First-principles data

Crystal	Space group	Case	Method	Remark	Energy of substitution [eV]
Ti2HfBa3O9	Pmm2	K incorporated on the Ba sublattice (site 1 of 2), site fraction 1/6	vdW-DF	doubtful: it includes the strain energy of another functional's geometry	4.13
Ge3Si5	P3m1	B substituting for Si (site 3 of 5), 1 in 20	DFT (LDA)	-	0.79
BiSb3Se3Te3	Cm	Br incorporated on the Se sublattice (next to 6 Sb), site fraction 1/9	SevenNet-l3i5+D3(BJ) (machine-learned potential)	-	-0.39
MgCd2S2Se	Cm	Br substituting for S (next to 3 Cd and 1 Mg), under -2.4% of biaxial strain in the (11-20) plane (on the ordered crystal's own axes), 1 in 8	DFT-PBEsol	-	1.03
zinc-blende GaN	F-43m	Sn substituting for N, 1 in 27	PET-OMat-S (machine-learned potential)	-	7.82
MgZnGeO4	Imma	Au substituting for Zn, 1 in 4	PET-OMat-S+D3(BJ) (machine-learned potential)	-	4.84
ZnSiO3	Imm2	P substituting for O (site 3 of 4), 1 in 30	DFT (r2SCAN)	-	6.25
In3P2As	P3m1	Zn incorporated on the In sublattice (next to 3 As and 1 P), site fraction 1/12	PBE+D3(BJ)	doubtful: it includes the strain energy of another functional's geometry	0.47
Mg2Li	P-3m1	Ag incorporated on the Mg sublattice (next to 12 Mg), site fraction 1/16	MACE-MPA-0 (machine-learned potential)	-	-0.39
TaSiC2	P3m1	As incorporated on the C sublattice (next to 3 Si and 1 Ta), site fraction 1/18	MACE-MPA-0 (machine-learned potential)	-	-0.15
SnSi3Ge4	P3m1	Al incorporated on the Sn sublattice, site fraction 1/4	DFT-PBE	doubtful: it includes the strain energy of another functional's geometry	-0.42
RhLiB2	P-6m2	C incorporated on the B sublattice, site fraction 1/12	DFT-PBE	doubtful: it includes the strain energy of another functional's geometry	0.77
Pt3S2Se4	C2/m	P incorporated on the S sublattice, site fraction 1/6	PET-OMat-S (machine-learned potential)	doubtful: it includes the strain energy of another functional's geometry	0.22
HfTiO4	I-4m2	Bi substituting for Ti, 1 in 5	WC	doubtful: it includes the strain energy of another functional's geometry	7.79
In3Al2As4Sb	P1	Pb substituting for In (site 1 of 3), 1 in 9	DFT-PBEsol	-	1.16
rock-salt lead selenide	Fm-3m	Cl incorporated on the Se sublattice, site fraction 1/16	MACE-MPA-0 (machine-learned potential)	-	-0.69